Calculated properties

Task: estimate the PBEsol on HSE06 geometries result for a substitutional phosphorus impurity at the nitrogen site in 2H-aluminum nitride (charge +3, spin 1/2, about C1 symmetry, nucleus: Al with 4 N at 1.87 to 2.01 Å, 3.06 Å from the atom with the most spin) (remark: a lower, rearranged state exists; the isotropic part lacks core polarization).
Answer: isotropic ²⁷Al hyperfine coupling a 13.2 MHz and axial ²⁷Al hyperfine coupling b (A∥ = a + 2b) 1.84 MHz